Calculated properties

MnCo5S8 (F-43m, cubic)
functional: r²SCAN
Co–S nearest-neighbor distance: 2.26 Å
Mn–S nearest-neighbor distance: 2.31 Å

VGaO4 (I-4, tetragonal)
functional: r²SCAN
V–O nearest-neighbor distance: 1.70 Å
Ga–O nearest-neighbor distance: 1.82 Å

CaB2C2 (P4/mbm, tetragonal)
functional: r²SCAN
B–C nearest-neighbor distance: 1.52 Å
Ca–C nearest-neighbor distance: 2.74 Å

Bi2Eu2RbCs (P4mm, tetragonal)
functional: r²SCAN+rVV10
Eu–Bi nearest-neighbor distance: 3.32 Å
Rb–Bi nearest-neighbor distance: 3.80 Å
Cs–Bi nearest-neighbor distance: 3.82 Å

HgBaKAs (F-43m, cubic)
functional: r²SCAN+rVV10
Ba–As nearest-neighbor distance: 3.44 Å
Ba–Hg nearest-neighbor distance: 3.44 Å
K–Hg nearest-neighbor distance: 3.44 Å

Sn2Co3Ti2 (R3m, rhombohedral)
functional: r²SCAN
Co–Sn nearest-neighbor distance: 2.54 Å
Ti–Co nearest-neighbor distance: 2.55 Å

Zn2Ag2Ca3Sb4 (P-3m1, trigonal)
functional: r²SCAN+rVV10
Ag–Sb nearest-neighbor distance: 2.67 Å
Zn–Sb nearest-neighbor distance: 2.75 Å
Ca–Sb nearest-neighbor distance: 3.23 Å

W4VNb (P4/mmm, tetragonal)
functional: r²SCAN
V–W nearest-neighbor distance: 2.70 Å
nearest-neighbour W–W distance: 2.72 Å
Nb–W nearest-neighbor distance: 2.78 Å

AuLaSrTe2Se (Cmcm, orthorhombic)
functional: r²SCAN+rVV10
Au–Se nearest-neighbor distance: 2.73 Å
Au–Te nearest-neighbor distance: 2.75 Å
La–Se nearest-neighbor distance: 3.03 Å
Sr–Se nearest-neighbor distance: 3.14 Å

Ru3VSc2 (Cmmm, orthorhombic)
functional: r²SCAN
V–Ru nearest-neighbor distance: 2.57 Å
Sc–Ru nearest-neighbor distance: 2.66 Å

NpScZnO6 (P-31c, trigonal)
functional: r²SCAN
Np–O nearest-neighbor distance: 2.02 Å
Zn–O nearest-neighbor distance: 2.10 Å
Sc–O nearest-neighbor distance: 2.13 Å

GaBa2AsO (P21/m, monoclinic)
functional: r²SCAN+rVV10
Ga–O nearest-neighbor distance: 1.90 Å
Ba–O nearest-neighbor distance: 2.57 Å
Ga–As nearest-neighbor distance: 2.76 Å

Ga2PdBaGe (I4mm, tetragonal)
functional: r²SCAN
Pd–Ga nearest-neighbor distance: 2.55 Å
Pd–Ge nearest-neighbor distance: 2.65 Å
Ba–Ge nearest-neighbor distance: 3.35 Å

AgGdPbS3 (C2/m, monoclinic)
functional: r²SCAN
Ag–S nearest-neighbor distance: 2.54 Å
Gd–S nearest-neighbor distance: 2.76 Å
Pb–S nearest-neighbor distance: 3.00 Å

Sn4Mg4Ba3 (Immm, orthorhombic)
functional: r²SCAN
nearest-neighbour Sn–Sn distance: 2.94 Å
Mg–Sn nearest-neighbor distance: 2.98 Å
Ba–Sn nearest-neighbor distance: 3.57 Å

GaPd5 (Cmmm, orthorhombic)
functional: r²SCAN
Pd–Ga nearest-neighbor distance: 2.68 Å
nearest-neighbour Pd–Pd distance: 2.70 Å

Pt2FeW (P4/mmm, tetragonal)
functional: r²SCAN
Fe–Pt nearest-neighbor distance: 2.73 Å
nearest-neighbour W–W distance: 2.73 Å

NiCoSi (Pnma, orthorhombic)
functional: r²SCAN
Co–Si nearest-neighbor distance: 2.28 Å
Ni–Si nearest-neighbor distance: 2.33 Å

CrNa6Cl8 (I4/mmm, tetragonal)
functional: r²SCAN+U
Cr–Cl nearest-neighbor distance: 2.44 Å
Na–Cl nearest-neighbor distance: 2.78 Å

TbErCF2 (P3m1)
functional: r²SCAN
Er–F nearest-neighbor distance: 2.35 Å
Tb–F nearest-neighbor distance: 2.39 Å
Er–C nearest-neighbor distance: 2.50 Å

VSnS3 (Pnma, orthorhombic)
functional: r²SCAN+rVV10
V–S nearest-neighbor distance: 2.28 Å
Sn–S nearest-neighbor distance: 2.55 Å

ordered Zr0.5Ti0.5Te2 (C2/m, monoclinic)
functional: r²SCAN+rVV10
Ti–Te nearest-neighbor distance: 2.80 Å
Zr–Te nearest-neighbor distance: 2.88 Å

Co3MnP4O16 (Pm, monoclinic)
functional: r²SCAN+U
P–O nearest-neighbor distance: 1.52 Å
Co–O nearest-neighbor distance: 1.85 Å
Mn–O nearest-neighbor distance: 1.86 Å

LaSr2F7 (P3m1, trigonal)
functional: r²SCAN
La–F nearest-neighbor distance: 2.38 Å
Sr–F nearest-neighbor distance: 2.41 Å
nearest-neighbour F–F distance: 2.45 Å